DFT results

CaPb$_{3}$Ag$_{4}$Bi$_{4}$ in Cm; hybrid DFT (HSE06) (remark: doubtful: it includes the strain energy of another functional's geometry); energy of mixing from CaAgBi and PbAgBi in the P63mc structure: 12.71 meV/atom
Ca$_{3}$PbAg$_{4}$Bi$_{4}$ in Cm; WC (remark: doubtful: it includes the strain energy of another functional's geometry); energy of mixing from CaAgBi and PbAgBi in the P63mc structure: 8.208 meV/atom